[DFT-r2SCAN] amorphous In-Zn mixed oxide with a molar In-to-Zn ratio of 1:2, Zn atom (bonded to 5 O; 3.53 Å from the defect) at an O vacancy (charge 0; the missing O was bonded to 3 In and 2 Zn; nearest metals Zn at 1.6 Å, In at 1.9 Å, In at 2.4 Å, Zn at 2.4 Å and In at 2.7 Å) (remark: not checked against measurements; a learned potential made the glass; includes a lasting rearrangement of the glass; with the core hole its sign may differ): Zn 1s XPS binding energy shift (initial-state approximation) referenced to the mean of all Zn sites in the defect-free film = -0.42 eV, Zn 1s binding energy shift in the initial-state approximation, relative to the same atom without the defect = 0.08 eV
[RPBE on r2SCAN+rVV10 geometries] MFM capacitor at V = 0 (film: Pca21 Hf0.5Zr0.5O2 (001), both electrodes: TaN (111) with Ta termination), 8 cation planes thick, ordered alloy, rock-salt TaN strained to fit the film, abrupt single-domain model, polarization counted from cubic fluorite, with 1 O removed for each outermost cation at its top interface, polarized away from the top interface (remark: not checked against measurements; an electrode reconstructed in the reference capacitor): top-interface CBO shift from the stoichiometric-interface value = 0.46 eV
[HSE06 on r2SCAN+rVV10 geometries] zinc and zirconium co-doped AlN, hexagonal BN-like polymorph with planarity enforced, 16.7% and 16.7% of cation sites respectively, epitaxial constraint: wurtzite-phase (0001), biaxial strain -2%, single quasirandom configuration, Al32Zn8Zr8N48 (remark: not checked against measurements): total energy relative to the wurtzite-structure film = 441.2 meV per formula unit
[B3LYP-D4/C-PCM] the first transition state in the aqueous cleavage of the Si-C bond of Si(OH)F2-CH3 (a cluster model of a low-k organosilicate) by two HF, 3 further explicit waters, etchant at 1 mol/L, its parts already together, associative path; at this point: 2 Si-F bonds form and 3 H transfers (remark: a structure keeps a stray imaginary mode): distance between the central Si and the leaving C = 1.884 angstrom, magnitude of the imaginary frequency ν‡ = 202 cm-1
[DFT-HSE06] germanium substituting for gallium near the interface of amorphous Al2O3 on amorphous InGa3Zn2O8, a-InGa3Zn2O8 side, 0.6 Å from interface 1, site with 4 O nearest neighbors (remark: one site in one model): net spin moment, q = +1 = 0.00 μB, length of the shortest bond formed by the Ge atom, with O, charge state +1 = 1.745 angstrom, partial charge of the germanium atom from intrinsic atomic orbitals, charge state +1 = 1.59 e
[HSE06 on r2SCAN geometries] amorphous InGaZnO_x (In/Ga/Zn molar ratio 2/1/1), In atom (with a share of the trapped electrons; neighbours O at 2.11, 2.12, 2.13 and 2.18 Å; nearest metal Zn at 2.83 Å; 2.09 Å from the defect) at an O vacancy (charge 0; the missing O was bonded to 3 In and 1 Zn; nearest metals Zn at 1.5 Å, In at 2.1 Å, In at 2.1 Å, In at 2.6 Å and In at 3.5 Å) (remark: such values missed their lab check, which had only other elements; a learned potential made the glass; it may ionize in a larger cell): ¹¹⁵In quadrupolar coupling constant C_Q = 153 MHz, quadrupolar asymmetry parameter η_Q = 0.63
[rev-vdW-DF2] Al-terminated Ni2Al3(10-11) with an adlayer of OH, supercell area of 1.21 nm² (remark: not checked against measurements; the surface itself rearranges): mean formation energy per adsorbate at 8.3 per nm², against H2O(g) and H2(g) = -1.67 eV, mean formation energy per adsorbate at 12.4 per nm², against H2O(g) and H2(g) = -1.61 eV
[RPBE on r2SCAN geometries] an extra La atom in amorphous Ru46W28N26, relaxed from the largest voids, mean over sites (remark: the same calculation in r2SCAN missed its lab check; a learned potential made the glass; a lower path may be missing; single hops understate the barrier to diffusion): lowest barrier for a single hop = 2.96 eV